Relaxed structures from a DFT study of N on O's site near the interface of SiO2 on the polar faces of GaN

They can include metastable forms and reference structures, such as a clean host or a free molecule. Learned potentials proposed many of the starting structures, and made any amorphous part.

A periodic cell (Ga79H6N76O72Si33, net moment 1 μB), relaxed in HSE06:
266
Lattice="11.4786 0 0 -0.4415 11.4701 0 0.483 -0.349 25.1699" pbc="T T T"
N 2.305 8.859 0.442
N 8.457 7.216 0.516
N 4.594 11.124 0.621
N 9.381 4.194 0.71
N 3.223 5.742 0.727
N 0.119 6.49 0.728
N 5.409 8.02 0.701
N 6.247 4.889 0.756
N 10.711 9.574 0.833
N 1.892 0.468 0.854
N 10.312 1.198 0.914
N 7.196 1.934 0.911
N 1.009 3.477 0.859
N 7.72 10.36 0.859
N 4.109 2.73 0.977
Ga 4.071 9.357 1.228
Ga 8.013 5.443 1.271
Ga 1.881 7.073 1.271
Ga 10.254 7.746 1.261
Ga 7.196 8.555 1.335
Ga 1.03 10.097 1.321
Ga 6.759 0.123 1.398
Ga 3.718 0.892 1.364
Ga 8.976 2.442 1.444
Ga 2.762 4.004 1.445
Ga 11.123 4.749 1.371
Ga 4.996 6.21 1.38
Ga 0.563 1.711 1.503
Ga 5.878 3.194 1.533
Ga 9.455 10.898 1.5
N 10.248 7.783 3.248
N 4.088 9.325 3.226
N 3.676 0.897 3.341
N 11.144 4.731 3.326
N 8.056 5.504 3.26
N 4.983 6.263 3.319
N 1.896 7.055 3.253
N 7.187 8.543 3.285
N 1.02 10.077 3.283
N 6.75 0.127 3.355
N 0.581 1.684 3.423
N 8.95 2.446 3.395
N 5.865 3.199 3.445
N 2.764 3.985 3.376
N 9.416 10.852 3.422
Ga 0.118 6.53 3.906
Ga 8.504 7.268 3.94
Ga 5.41 8.056 3.927
Ga 2.345 8.823 3.934
Ga 10.74 9.547 3.949
Ga 1.908 0.383 3.968
Ga 10.286 1.177 4.027
Ga 7.188 1.908 4.014
Ga 4.081 2.687 4.007
Ga 0.996 3.481 4
Ga 9.372 4.248 3.966
Ga 6.313 5.005 3.983
Ga 3.213 5.778 3.952
Ga 7.634 10.321 3.974
Ga 4.541 11.086 3.965
N 1.892 0.384 5.92
N 7.171 1.919 5.948
N 0.994 3.466 5.93
N 9.368 4.249 5.916
N 6.301 5.006 5.929
N 3.225 5.767 5.897
N 0.124 6.526 5.878
N 8.503 7.28 5.902
N 5.422 8.053 5.898
N 2.348 8.831 5.895
N 10.745 9.559 5.901
N 7.633 10.325 5.928
N 4.542 11.092 5.927
N 10.284 1.166 5.972
N 4.074 2.697 5.955
Ga 8.937 2.456 6.537
Ga 11.145 4.735 6.53
Ga 1.903 7.041 6.505
Ga 10.268 7.793 6.536
Ga 9.413 10.821 6.544
Ga 6.753 0.131 6.567
Ga 3.648 0.896 6.555
Ga 0.592 1.675 6.565
Ga 5.855 3.221 6.556
Ga 2.747 3.998 6.556
Ga 8.05 5.512 6.592
Ga 4.981 6.274 6.572
Ga 7.185 8.549 6.569
Ga 4.109 9.313 6.573
Ga 1.013 10.083 6.573
N 1.925 7.045 8.432
N 6.762 0.138 8.522
N 3.64 0.901 8.505
N 0.605 1.667 8.521
N 8.919 2.454 8.463
N 5.841 3.229 8.502
N 2.715 4.01 8.496
N 11.138 4.715 8.473
N 4.986 6.271 8.534
N 10.26 7.797 8.49
N 7.195 8.555 8.533
N 4.124 9.314 8.547
N 1.013 10.091 8.549
N 9.433 10.809 8.492
N 8.028 5.508 8.555
Ga 10.266 1.172 9.008
Ga 0.156 6.519 8.999
Ga 7.162 1.948 9.125
Ga 4.047 2.728 9.058
Ga 9.369 4.22 9.125
Ga 2.33 8.795 9.138
Ga 4.544 11.132 9.119
Ga 1.905 0.394 9.223
Ga 0.973 3.459 9.183
Ga 6.26 4.985 9.24
Ga 3.211 5.772 9.174
Ga 8.509 7.282 9.195
Ga 5.459 8.024 9.201
Ga 10.746 9.542 9.203
Ga 7.672 10.34 9.16
N 10.231 1.184 10.884
N 3.984 2.759 10.941
N 0.218 6.52 10.864
N 7.121 1.957 11.072
N 9.352 4.207 11.062
N 3.222 5.767 11.097
N 2.371 8.802 11.086
N 7.739 10.369 11.106
N 4.531 11.151 11.1
N 0.893 3.429 11.204
N 8.506 7.27 11.171
N 5.481 8.053 11.219
N 10.789 9.486 11.244
N 1.927 0.406 11.279
N 6.21 4.958 11.255
Ga 4.126 9.342 11.461
Ga 11.099 4.843 11.599
Ga 6.797 0.16 11.687
Ga 3.744 1.048 11.726
Ga 0.432 1.573 11.693
Ga 8.919 2.415 11.652
Ga 5.715 3.119 11.717
Ga 10.344 7.595 11.662
Ga 9.537 10.908 11.666
Ga 2.712 3.998 11.782
Ga 8.016 5.449 11.767
Ga 1.89 7.001 11.777
Ga 7.268 8.621 11.874
Ga 1.094 10.034 11.916
Ga 4.905 6.273 11.958
O 10.622 6.04 13.052
O 10.962 0.336 13.168
O 4.873 2.053 13.199
H 2.724 3.933 13.311
H 1.671 6.946 13.291
O 6.647 -0.155 13.427
O 8.95 1.997 13.415
O 8.184 5.303 13.556
O 7.404 8.951 13.663
O 1.482 9.771 13.66
O 4.757 6.423 13.78
Si 9.828 0.933 14.236
Si 9.602 5.575 14.242
Si 7.077 10.368 14.381
O 8.501 11.128 14.72
Si 4.947 2.42 14.805
O 6.046 3.631 14.879
O 10.139 4.249 14.966
O 3.097 8.062 14.98
Si 2.376 9.505 14.956
O 3.571 10.613 14.951
Si 3.903 6.67 15.128
O 3.498 2.9 15.33
O 2.812 5.465 15.312
O 9.614 6.818 15.278
O 10.58 1.678 15.454
O 5.418 1.191 15.729
O 0.972 3.491 15.685
O 6.119 10.247 15.695
Si 10.885 3.199 15.933
Si 2.482 4.009 15.93
O 7.367 5.826 16.037
Si 4.75 11.071 15.968
Si 6.769 4.302 16.168
O 1.526 9.671 16.308
Si 8.518 6.926 16.445
O 4.775 6.763 16.534
O 7.892 3.28 16.706
O 8.193 8.503 16.672
O 10.456 9.948 16.791
O 5.617 4.427 17.303
O 10.336 3.33 17.468
O 2.611 4.105 17.513
Si 0.438 9.677 17.473
Si 9.012 9.662 17.467
O 4.261 10.791 17.483
O 8.061 10.947 17.684
Si 5.259 5.917 17.851
O 9.103 6.444 17.871
Si 8.809 3.182 18.045
N 0.476 8.126 18.227
O 0.815 10.892 18.501
O 6.59 6.408 18.686
O 8.562 1.797 18.82
Si 2.749 4.832 18.927
O 4.053 5.8 18.912
Si 4.877 -0.214 19.022
Si 7.993 0.299 18.997
O 9.457 9.229 18.976
O 8.344 4.337 19.092
Si 8.12 5.944 19.059
O 6.409 0.26 19.178
O 3.971 1.104 19.287
O 1.455 5.735 19.264
Si 0.982 7.244 19.611
O 2.936 3.614 19.945
O 4.032 9.999 19.989
Si 1.178 -0.137 20.062
O 2.289 7.978 20.224
O 1.656 1.383 20.342
Si 3.139 2.065 20.299
O 8.152 11.054 20.325
Si 9.447 10.101 20.353
O 8.585 6.6 20.45
O 10.694 11.103 20.54
O 11.215 7.109 20.659
Si 2.868 9.325 20.911
O 1.67 10.401 20.984
Si 9.748 7.344 21.293
O 9.456 8.929 21.448
O 3.991 2.18 21.662
O 5.356 0.036 22.361
O 3.233 8.905 22.444
Si 4.844 1.476 22.816
O 9.638 6.753 22.819
O 5.719 8.96 23.429
O 4.931 4.487 23.513
O 1.129 7.65 23.527
O 6.048 2.246 23.584
O 9.796 2.239 23.626
O 11.059 4.608 23.553
O 2.336 5.043 23.574
O 8.367 4.417 23.65
O 6.97 6.568 23.669
O 7.792 -0.247 23.829
O 1.124 1.18 23.75
O 4.273 6.916 23.819
O 8.315 8.639 23.838
Si 2.303 8.698 23.775
Ga 5.607 10.699 23.801
O 9.911 10.651 23.846
Ga 0.774 5.9 23.938
Si 8.523 7.054 23.948
O 1.68 10.206 23.866
O 3.701 1.051 23.956
Ga 6.608 4.008 23.974
Ga 10.857 0.893 24.108
Si 9.797 3.776 24.056
Si 3.783 5.386 24.101
Si 5.734 7.56 24.103
Si 2.324 0.281 24.267
Si 8.447 10.168 24.262
H 1.503 3.074 25.008
H 11.137 9.346 24.989
H 7.648 1.55 25.056
H 4.669 2.397 25.133

A periodic cell (Ga79H6N76O72Si33, charge -1), relaxed in HSE06:
266
Lattice="11.4786 0 0 -0.4415 11.4701 0 0.483 -0.349 25.1699" pbc="T T T"
N 2.297 8.872 0.45
N 8.451 7.221 0.518
N 4.589 11.126 0.616
N 9.37 4.198 0.712
N 3.216 5.751 0.722
N 0.108 6.496 0.715
N 5.405 8.025 0.7
N 6.239 4.896 0.755
N 10.702 9.578 0.838
N 1.885 0.477 0.863
N 10.306 1.204 0.918
N 7.189 1.94 0.911
N 1.002 3.485 0.858
N 7.715 10.364 0.861
N 4.101 2.736 0.971
Ga 4.065 9.362 1.221
Ga 8.004 5.45 1.265
Ga 1.868 7.081 1.256
Ga 10.247 7.749 1.253
Ga 7.192 8.559 1.328
Ga 1.022 10.105 1.321
Ga 6.752 0.125 1.387
Ga 3.714 0.896 1.352
Ga 8.969 2.446 1.44
Ga 2.755 4.013 1.434
Ga 11.114 4.759 1.357
Ga 4.988 6.218 1.373
Ga 0.557 1.719 1.501
Ga 5.87 3.201 1.528
Ga 9.449 10.904 1.497
N 1.888 7.059 3.247
N 10.241 7.787 3.246
N 4.083 9.329 3.224
N 6.743 0.132 3.349
N 3.671 0.903 3.335
N 11.136 4.736 3.319
N 8.048 5.508 3.259
N 4.976 6.268 3.315
N 7.18 8.547 3.283
N 1.013 10.082 3.285
N 0.574 1.69 3.423
N 8.942 2.45 3.394
N 5.858 3.204 3.442
N 2.757 3.99 3.369
N 9.409 10.857 3.421
Ga 3.205 5.783 3.944
Ga 0.111 6.535 3.898
Ga 8.497 7.272 3.936
Ga 5.404 8.061 3.921
Ga 2.339 8.826 3.927
Ga 10.733 9.551 3.944
Ga 1.903 0.389 3.962
Ga 10.28 1.182 4.022
Ga 7.181 1.912 4.008
Ga 4.073 2.692 4
Ga 0.99 3.488 3.993
Ga 9.366 4.253 3.96
Ga 6.306 5.01 3.979
Ga 7.626 10.326 3.969
Ga 4.535 11.09 3.958
N 1.887 0.388 5.915
N 7.164 1.923 5.944
N 0.989 3.471 5.924
N 9.361 4.253 5.911
N 6.294 5.01 5.926
N 3.22 5.769 5.89
N 0.117 6.529 5.872
N 8.496 7.283 5.899
N 5.417 8.055 5.893
N 2.342 8.834 5.889
N 10.738 9.562 5.896
N 7.625 10.329 5.925
N 4.537 11.096 5.921
N 10.277 1.17 5.967
N 4.068 2.701 5.95
Ga 8.93 2.459 6.531
Ga 11.139 4.738 6.525
Ga 1.896 7.042 6.497
Ga 10.261 7.796 6.532
Ga 9.406 10.824 6.539
Ga 6.746 0.135 6.564
Ga 3.643 0.899 6.551
Ga 0.587 1.68 6.559
Ga 5.848 3.224 6.553
Ga 2.741 4.001 6.553
Ga 8.043 5.516 6.589
Ga 4.974 6.278 6.57
Ga 7.178 8.552 6.567
Ga 4.104 9.317 6.566
Ga 1.006 10.087 6.567
N 1.919 7.043 8.421
N 6.755 0.14 8.519
N 3.637 0.903 8.499
N 0.599 1.671 8.512
N 8.912 2.455 8.456
N 5.836 3.233 8.499
N 2.71 4.011 8.493
N 11.132 4.716 8.466
N 4.979 6.274 8.532
N 10.253 7.798 8.484
N 7.188 8.557 8.53
N 4.121 9.318 8.536
N 1.007 10.094 8.54
N 9.427 10.81 8.486
N 8.021 5.511 8.551
Ga 10.261 1.173 9.002
Ga 0.15 6.521 8.994
Ga 7.155 1.951 9.126
Ga 4.042 2.729 9.06
Ga 9.363 4.222 9.12
Ga 2.328 8.795 9.123
Ga 4.537 11.132 9.122
Ga 1.9 0.399 9.219
Ga 0.966 3.46 9.182
Ga 6.253 4.988 9.243
Ga 3.205 5.774 9.175
Ga 8.503 7.284 9.195
Ga 5.45 8.029 9.205
Ga 10.74 9.543 9.2
Ga 7.666 10.342 9.158
N 10.225 1.183 10.874
N 3.981 2.759 10.942
N 0.212 6.52 10.857
N 7.116 1.959 11.07
N 9.347 4.207 11.051
N 3.216 5.766 11.097
N 2.366 8.795 11.056
N 7.736 10.37 11.1
N 4.526 11.15 11.102
N 0.886 3.428 11.199
N 8.5 7.271 11.168
N 5.471 8.057 11.218
N 10.784 9.485 11.238
N 1.924 0.413 11.258
N 6.203 4.96 11.255
Ga 4.109 9.343 11.476
Ga 8.917 2.416 11.648
Ga 11.093 4.842 11.597
Ga 6.794 0.161 11.689
Ga 3.741 1.049 11.736
Ga 0.424 1.569 11.697
Ga 5.71 3.119 11.729
Ga 10.339 7.591 11.667
Ga 9.534 10.911 11.665
Ga 2.706 3.998 11.783
Ga 8.012 5.448 11.766
Ga 1.883 7.006 11.773
Ga 7.26 8.624 11.874
Ga 1.097 10.037 11.891
Ga 4.897 6.276 11.972
O 10.615 6.037 13.041
O 10.985 0.353 13.151
O 4.873 2.053 13.202
H 2.717 3.924 13.31
H 1.663 6.963 13.286
O 6.659 -0.15 13.427
O 8.966 1.998 13.405
O 8.191 5.276 13.546
O 1.587 9.789 13.592
O 7.399 8.952 13.657
O 4.755 6.437 13.786
Si 9.848 0.938 14.231
Si 9.602 5.567 14.245
Si 7.089 10.371 14.385
O 8.527 11.121 14.682
Si 4.95 2.421 14.817
O 6.052 3.63 14.877
O 10.155 4.245 14.96
O 3.097 8.069 14.987
Si 2.381 9.523 14.962
O 3.605 10.608 14.959
Si 3.898 6.68 15.145
O 3.498 2.906 15.322
O 2.815 5.462 15.294
O 9.611 6.817 15.259
O 10.596 1.683 15.443
O 5.425 1.194 15.738
O 0.981 3.496 15.7
O 6.144 10.264 15.701
Si 10.895 3.199 15.944
Si 2.491 4.019 15.943
O 7.373 5.827 16.015
Si 4.764 11.071 15.989
Si 6.779 4.307 16.168
O 1.45 9.742 16.216
Si 8.523 6.933 16.44
O 4.776 6.752 16.544
O 8.197 8.505 16.645
O 7.902 3.282 16.7
O 10.472 9.946 16.881
O 5.632 4.426 17.303
O 10.335 3.316 17.471
O 2.647 4.121 17.515
Si 0.498 9.587 17.526
Si 9.025 9.638 17.494
O 4.287 10.783 17.501
O 8.078 10.947 17.692
Si 5.269 5.911 17.869
O 9.106 6.424 17.853
Si 8.806 3.174 18.052
N 0.574 8.179 18.319
O 0.911 10.925 18.445
O 6.609 6.404 18.689
O 8.543 1.794 18.827
Si 2.751 4.838 18.948
O 4.081 5.779 18.939
Si 8.014 0.277 19.016
O 9.284 9.144 19.015
Si 4.894 -0.251 19.053
O 8.35 4.334 19.095
Si 8.145 5.947 19.063
O 6.428 0.215 19.212
O 4.005 1.077 19.328
O 1.469 5.716 19.298
Si 1.01 7.277 19.584
O 2.951 3.584 19.929
Si 1.21 -0.182 20.002
O 4.044 9.956 20.008
Si 3.134 2.041 20.301
Si 9.45 10.054 20.342
O 1.662 1.347 20.351
O 2.327 7.875 20.396
O 8.188 11.069 20.359
O 8.623 6.582 20.459
O 10.716 11.042 20.451
O 11.28 7.032 20.737
Si 2.867 9.282 20.929
O 1.68 10.373 20.974
Si 9.814 7.321 21.288
O 9.507 8.907 21.47
O 3.963 2.183 21.688
O 5.385 0.054 22.343
O 3.254 8.986 22.51
Si 4.836 1.474 22.813
O 9.651 6.741 22.837
O 5.749 8.961 23.425
O 4.924 4.497 23.508
O 1.122 7.664 23.548
O 9.777 2.232 23.638
O 6.026 2.251 23.605
O 8.357 4.406 23.649
O 11.064 4.585 23.567
O 2.327 5.053 23.577
O 6.975 6.568 23.674
O 7.787 -0.237 23.845
O 1.125 1.213 23.773
O 4.277 6.925 23.818
O 8.32 8.646 23.844
Si 2.281 8.726 23.782
Ga 5.604 10.698 23.781
Ga 0.757 5.912 23.9
Si 8.53 7.062 23.939
O 1.603 10.211 23.899
O 9.91 10.658 23.857
O 3.709 1.006 23.96
Ga 6.598 4.013 23.967
Ga 10.857 0.899 24.104
Si 9.787 3.772 24.055
Si 3.776 5.399 24.091
Si 5.739 7.563 24.098
Si 2.309 0.283 24.271
Si 8.444 10.174 24.26
H 1.492 3.078 25.006
H 11.134 9.352 24.993
H 7.642 1.556 25.057
H 4.674 2.403 25.127

A periodic cell (Ga79H6N76O72Si33, charge +2, net moment 1 μB), relaxed in HSE06:
266
Lattice="11.4786 0 0 -0.4415 11.4701 0 0.483 -0.349 25.1699" pbc="T T T"
N 2.334 8.843 0.43
N 8.491 7.202 0.499
N 4.623 11.116 0.609
N 9.412 4.186 0.701
N 6.277 4.882 0.744
N 3.25 5.732 0.72
N 0.149 6.481 0.725
N 5.44 8.009 0.687
N 1.922 0.461 0.838
N 10.742 9.567 0.821
N 7.749 10.351 0.847
N 10.34 1.19 0.902
N 7.225 1.927 0.897
N 1.038 3.471 0.851
N 4.138 2.724 0.968
Ga 10.283 7.738 1.243
Ga 4.101 9.348 1.206
Ga 3.748 0.886 1.345
Ga 8.042 5.434 1.252
Ga 1.911 7.063 1.259
Ga 7.228 8.544 1.31
Ga 1.062 10.089 1.3
Ga 6.789 0.115 1.378
Ga 9.005 2.434 1.427
Ga 2.791 3.996 1.434
Ga 11.15 4.741 1.36
Ga 5.025 6.201 1.363
Ga 0.591 1.703 1.483
Ga 5.907 3.187 1.516
Ga 9.484 10.891 1.482
N 10.276 7.779 3.241
N 4.115 9.321 3.217
N 6.778 0.126 3.342
N 3.703 0.896 3.329
N 11.17 4.73 3.323
N 8.084 5.5 3.25
N 5.009 6.259 3.311
N 1.923 7.051 3.251
N 7.215 8.539 3.27
N 1.048 10.074 3.273
N 0.607 1.683 3.41
N 8.976 2.444 3.385
N 5.893 3.196 3.434
N 2.79 3.983 3.373
N 9.443 10.851 3.411
Ga 1.935 0.384 3.941
Ga 9.397 4.246 3.948
Ga 3.239 5.777 3.935
Ga 0.144 6.528 3.889
Ga 8.53 7.264 3.918
Ga 5.44 8.054 3.898
Ga 2.373 8.82 3.914
Ga 10.766 9.546 3.923
Ga 7.661 10.318 3.949
Ga 4.57 11.085 3.938
Ga 10.312 1.176 4.004
Ga 7.216 1.906 3.994
Ga 4.11 2.685 3.985
Ga 1.021 3.478 3.981
Ga 6.341 5.001 3.961
N 1.916 0.391 5.905
N 7.197 1.925 5.939
N 4.102 2.7 5.947
N 1.016 3.468 5.923
N 9.392 4.251 5.911
N 6.328 5.007 5.919
N 3.248 5.771 5.899
N 0.149 6.527 5.883
N 8.526 7.279 5.894
N 5.451 8.054 5.884
N 2.371 8.832 5.896
N 10.765 9.562 5.888
N 7.657 10.328 5.914
N 4.569 11.099 5.912
N 10.307 1.17 5.962
Ga 6.781 0.137 6.538
Ga 3.673 0.899 6.525
Ga 0.613 1.678 6.54
Ga 8.961 2.458 6.517
Ga 5.882 3.224 6.535
Ga 2.771 3.994 6.524
Ga 11.166 4.734 6.508
Ga 5.012 6.277 6.536
Ga 1.924 7.042 6.487
Ga 10.287 7.798 6.507
Ga 7.213 8.554 6.542
Ga 4.144 9.321 6.53
Ga 1.03 10.094 6.531
Ga 9.433 10.827 6.517
Ga 8.074 5.513 6.572
N 6.79 0.149 8.506
N 3.661 0.907 8.491
N 0.625 1.678 8.514
N 8.942 2.461 8.456
N 5.865 3.241 8.5
N 2.735 4.009 8.482
N 11.157 4.72 8.474
N 5.015 6.279 8.522
N 1.943 7.052 8.461
N 10.277 7.805 8.481
N 7.219 8.563 8.521
N 4.161 9.329 8.525
N 1.026 10.111 8.527
N 9.453 10.818 8.48
N 8.048 5.513 8.555
Ga 10.286 1.18 8.989
Ga 4.073 2.729 9.031
Ga 0.145 6.52 8.955
Ga 2.369 8.849 9.04
Ga 7.186 1.955 9.106
Ga 9.386 4.222 9.113
Ga 3.26 5.75 9.101
Ga 7.692 10.35 9.137
Ga 4.576 11.151 9.084
Ga 1.924 0.411 9.189
Ga 0.992 3.464 9.162
Ga 6.285 4.993 9.225
Ga 8.524 7.288 9.171
Ga 5.486 8.035 9.166
Ga 10.758 9.555 9.166
N 10.252 1.195 10.873
N 3.997 2.776 10.922
N 0.21 6.533 10.874
N 2.403 8.851 11.043
N 7.136 1.971 11.066
N 9.369 4.218 11.063
N 3.245 5.771 11.096
N 7.758 10.378 11.095
N 4.555 11.172 11.073
N 0.914 3.441 11.207
N 8.524 7.271 11.16
N 5.498 8.064 11.203
N 10.805 9.491 11.229
N 1.948 0.41 11.286
N 6.201 4.989 11.291
Ga 1.935 7.057 11.311
Ga 4.176 9.376 11.436
Ga 8.935 2.419 11.643
Ga 11.107 4.83 11.62
Ga 9.549 10.921 11.645
Ga 6.819 0.173 11.683
Ga 3.768 1.059 11.694
Ga 0.446 1.58 11.682
Ga 5.729 3.128 11.698
Ga 10.334 7.627 11.664
Ga 2.725 3.979 11.774
Ga 8.03 5.458 11.76
Ga 7.293 8.631 11.85
Ga 1.087 10.056 11.872
Ga 4.913 6.333 11.955
O 10.695 6.045 13.084
O 10.994 0.325 13.161
O 4.871 2.029 13.172
H 2.796 3.992 13.303
O 8.952 1.962 13.397
O 6.192 11.245 13.409
O 8.223 5.315 13.545
O 7.415 8.895 13.649
O 1.531 9.503 13.575
O 4.439 6.763 13.757
Si 9.834 0.902 14.218
Si 9.636 5.564 14.248
Si 7.095 10.317 14.357
O 8.517 11.08 14.672
Si 4.93 2.361 14.779
O 6.006 3.594 14.887
O 3.665 10.345 14.888
O 10.157 4.221 14.955
Si 2.269 9.568 14.969
Si 3.817 6.591 15.215
O 3.472 2.818 15.309
O 2.78 5.364 15.307
O 9.62 6.788 15.305
O 10.548 1.636 15.463
O 2.658 7.918 15.467
O 5.358 1.088 15.657
O 0.953 3.412 15.71
O 6.159 10.193 15.69
Si 10.854 3.153 15.943
Si 4.772 10.973 15.945
Si 2.461 3.895 15.954
O 7.336 5.79 16.02
Si 6.751 4.262 16.174
O 1.403 10.029 16.206
H 2.116 7.736 16.274
Si 8.493 6.882 16.45
O 4.727 6.725 16.551
O 7.869 3.242 16.705
O 8.148 8.45 16.692
O 10.414 9.845 16.783
O 5.588 4.397 17.298
O 4.215 10.73 17.437
O 10.307 3.304 17.471
O 2.632 4.047 17.519
Si 8.966 9.61 17.489
Si 0.408 9.737 17.453
O 8.039 10.913 17.671
Si 5.245 5.867 17.889
O 9.089 6.392 17.868
N 0.777 8.129 18.023
Si 8.782 3.146 18.055
O 0.756 10.862 18.553
O 6.576 6.377 18.683
O 8.539 1.758 18.813
Si 2.719 4.786 18.939
O 4.021 5.765 18.921
Si 4.83 -0.226 18.98
Si 7.954 0.266 18.982
O 9.442 9.215 18.991
O 6.364 0.243 19.105
O 8.309 4.301 19.094
Si 8.109 5.908 19.07
O 3.919 1.092 19.22
O 1.416 5.703 19.203
Si 0.98 7.23 19.516
O 2.883 3.584 19.963
O 3.981 10.004 19.956
Si 1.13 -0.154 20.123
O 2.26 7.994 20.126
Si 3.131 2.032 20.298
O 8.089 11.018 20.314
O 1.649 1.35 20.381
O 8.574 6.582 20.444
Si 9.404 10.094 20.369
O 11.18 7.155 20.518
O 10.635 11.117 20.566
Si 2.841 9.308 20.891
O 1.617 10.351 21.005
Si 9.749 7.341 21.263
O 9.435 8.917 21.451
O 4.044 2.148 21.612
O 5.367 0.013 22.353
O 3.235 8.835 22.389
Si 4.879 1.466 22.799
O 9.673 6.743 22.785
O 5.728 8.947 23.412
O 4.955 4.468 23.506
O 11.088 4.602 23.542
O 1.143 7.642 23.519
O 6.09 2.237 23.551
O 9.82 2.231 23.617
O 8.401 4.423 23.645
O 2.362 5.034 23.562
O 6.997 6.554 23.647
O 1.148 1.153 23.728
O 7.822 -0.265 23.811
O 4.299 6.903 23.809
O 8.34 8.619 23.833
Si 2.337 8.672 23.758
O 1.764 10.198 23.842
O 9.94 10.635 23.833
Ga 5.638 10.685 23.788
O 3.723 1.076 23.936
Ga 0.803 5.888 23.935
Si 8.554 7.032 23.926
Si 9.828 3.768 24.046
Ga 6.639 4 23.956
Ga 10.881 0.881 24.094
Si 3.81 5.372 24.092
Si 5.762 7.547 24.086
Si 2.362 0.277 24.248
Si 8.476 10.151 24.248
H 7.678 1.546 25.042
H 1.533 3.075 24.999
H 11.162 9.337 24.976
H 4.688 2.395 25.122
